r2SCAN meta-GGA run on Hf2MoAl3 in R-3m finished: spin polarization of the current (negative for minority spin) = 0.00 %, lowest intraband plasma frequency over all polarization directions = 3.25 eV, ω_p (maximum over directions) = 4.75 eV, ρλ figure of merit = 14.7 10⁻¹⁶ Ω m², minimum ρλ over the transport axes = 10.3 10⁻¹⁶ Ω m², ρ × λ (worst-case axis) = 18.8 10⁻¹⁶ Ω m²
r2SCAN meta-GGA run on Ba2LaYPd4 in Pm finished: heat of formation = -0.71 eV/atom
r2SCAN+rVV10 run on Cs3RbPtTe in Pmc2_1 finished: heat of formation = -0.65 eV/atom
r2SCAN+rVV10 run on Bi2Zn13SnO8F24 in P2/m finished: atomic volume = 11.7 Å3/atom
r2SCAN+rVV10 run on MoGaAl in P3_212 finished: bulk modulus = 161 GPa
r2SCAN+rVV10 run on ZnAl2Te4 in I-4, (101) surface (remark: may be polar) finished: surface energy σ = 0.52 J/m^2
r2SCAN+rVV10 run on Sr4PdSe3 in P-6m2 finished: bulk modulus = 44 GPa
r2SCAN meta-GGA run on VMn3Co4 in Im-3m finished: density = 7.88 g/cm^3, energy relative to the most stable decomposition products = -10 meV atom⁻¹, cohesive energy per atom = 4.35 eV/atom, total density of states (TDOS) at E_F = 0.30 per eV per atom
HSE06 hybrid DFT run on W3TeSe5 in Cm finished: computed E_gap = 1.37 eV
r2SCAN+U run on MnV2O7 in C2/c finished: surface oxygen vacancy formation energy = 0.28 eV
band alignment in G0W0 (on r2SCAN's bands) run on Cs2LiGaAs2 in Ibam, (010) surface finished: G₀W₀ ionisation potential (IP) = 2.30 eV, depth of the G0W0 conduction band minimum below the vacuum level at the most stable surface = 0.19 eV
HSE06 hybrid DFT run on Ac4Be3O9 in P2_1 finished: computed E_gap = 4.99 eV
r2SCAN meta-GGA run on Sc2HfTaRu4 in R-3m, (10-10) slab finished: work function φ = 3.60 eV
r2SCAN+rVV10 run on Ba39TcBi16O16 in Fmm2 finished: atomic volume = 33.6 Å3/atom
r2SCAN meta-GGA run on ScGa3Al2 in P4/mmm, (113) slab finished: surface energy σ = 0.84 J/m^2
HSE06 hybrid DFT run on Li2NiTeO6 in Pnn2 finished: computed smallest valence-to-conduction band separation at the same k-point = 2.96 eV, computed E_g^SOC = 2.73 eV
r2SCAN+rVV10 run on Cs2AuN3 in P4/mbm, (112) slab finished: surface energy σ = 0.26 J/m^2
r2SCAN meta-GGA run on LiBiMg7Sn3O16 in P1 finished: heat of formation = -2.33 eV/atom
r2SCAN meta-GGA run on GdAl23GeSi5O48 in P1 finished: modulus of elasticity in shear = 110 GPa, modulus of elasticity = 278 GPa
r2SCAN+rVV10 run on SrBiSbO6 in P312 finished: atomic volume = 15.1 Å3/atom
r2SCAN meta-GGA run on Hf2Ni2AlSb in I-42d, (102) slab, spin-unpolarized finished: surface energy σ = 2.07 J/m^2
r2SCAN+rVV10 run on Mg12Zn2AlMoTe16 in I-42m (remark: the magnetic order is undecided) finished: largest site-resolved magnetic moment = 3.32 Bohr magnetons, magnetization = 0.06 T, magnetic energy difference ΔE = E_other − E_FM (lowest-energy other order) = -1 meV per magnetic atom
r2SCAN meta-GGA run on TiTaMo4 in Cmmm finished: total magnetic moment per atom = 0.00 μB/atom
r2SCAN+rVV10 run on tetragonal strontium magnesium tungstate finished: atomic volume = 12.2 Å3/atom